{"compound": "Hf2ZrO3", "space_group": "P-62m", "method": "r2SCAN meta-GGA", "volume [Å³ per atom]": 12.5}
{"compound": "eta-Mn3N2", "space_group": "I4/mmm", "method": "r2SCAN meta-GGA", "volume [Å³ per atom]": 10.6}